Simulation summary

Crystal	Case	Functional	Remark	C_Q (e²qQ/h) of ¹⁷O [MHz]	EFG asymmetry parameter η
amorphous InGaZnO4 of low density (5.53 g/cm³)	O atom (bonded to 1 In, 2 Ga and 1 Zn; 2.92 Å from the defect) at interstitial H (charge +1; as a hydroxyl; nearest metals Zn at 2.5 Å, Ga at 2.5 Å, Zn at 2.5 Å, Ga at 2.7 Å and Zn at 3.0 Å)	DFT-r2SCAN	such values missed their lab check; a learned potential made the glass; the sign means little, as η is near 1	2.03	0.98